{"compound": "HgCd5S2Se4", "space_group": "P3", "system": "Sb incorporated on the S sublattice (Sb_S) (next to 3 Cd and 1 Hg), x_Sb = 16.7%", "method": "RS-DDH", "total magnetization of the cell [Bohr magnetons]": 1, "maximum site-projected spin moment [Bohr magnetons]": 0.327}
{"compound": "Nb6PtAl", "space_group": "Pm-3", "system": "Zn substituting for Al, 1 in 4", "method": "r²SCAN+SOC", "substitutional energy [eV]": 0.75}